TaCo2B2 in P31 was studied in r2SCAN, where its signed spin polarisation of the current (majority +, minority −) equals 0.0 %, its smallest principal plasma frequency equals 1.37 eV, its largest principal value of the plasma frequency tensor equals 1.94 eV, its resistivity–MFP product equals 31.5 10⁻¹⁶ Ω m², its minimum ρλ over the transport axes equals 21.3 10⁻¹⁶ Ω m² and its ρλ along the worst axis equals 41.5 10⁻¹⁶ Ω m².
Within an optimally tuned hybrid (PBE-based, with a spin-orbit correction), BiSeBr (bismuth selenobromide) in P3m1 is found to have a min. direct gap minus Eg (optimally tuned hybrid DFT) of 0.03 eV.
Within r²SCAN, for the best-conducting or the mean polarisation, SrTiTa2S6 in P-31m is found to have a lowest plasmon energy (best-conducting or mean polarization) of 18.81 eV.
Within strained cells' stresses (PBEsol), Tm2O2S in P-3m1 is found to have an input longitudinal modulus for the AMSET calculation of 240 GPa.
Within HSE06, wurtzite-derived zinc silicon nitride is found to have a calculated smallest valence-to-conduction band separation at the same k-point of 5.16 eV.
Within r²SCAN+U, CrMoF6 in R-3 is found to have a net spin moment of 0.00 μ_B/atom.
Within isotropic Eliashberg theory in r²SCAN, NaSn2 in P6/mmm is found to have a Tc obtained from the isotropic Eliashberg equations with the r²SCAN functional of 4.0 K.
Within r²SCAN+rVV10, AlSnF5 in Imma is found to have a mean atomic volume of 15.8 A^3/atom.
RbK2CuS2 in C2/c was studied in r²SCAN+rVV10, where its Cu EFG Vzz equals -11.31 10²¹ V/m², its copper quadrupole asymmetry parameter equals 0.02, its ⁶³Cu NQR frequency equals 30.08 MHz and its ⁶³Cu quadrupole coupling constant equals 60.16 MHz.
ReMnB4 in P-6m2 was studied in PBE, where its ΔHf equals -0.38 eV atom⁻¹.
NiSeO4 (nickel selenate) in Cmcm was studied in r²SCAN+rVV10, where its electron density-of-states effective mass equals 5.14 m₀, its electron effective mass in the lightest direction equals 1.52 m₀, its heaviest principal electron mass equals 12.17 m₀, its CB to CB+1 separation ΔE at the CBM k-point equals 0.66 eV, its m*_DOS,h equals 4.65 m₀ and its minimum eigenvalue of the hole effective-mass tensor equals 2.99 m₀.
HfNI in P21/m was studied in r²SCAN+D4, where its mean atomic volume equals 25.5 A^3/atom.